{"compound": "TaNb3As2N2", "space_group": "Cm", "method": "DFT-r2SCAN", "calculated band gap [eV]": 0.0}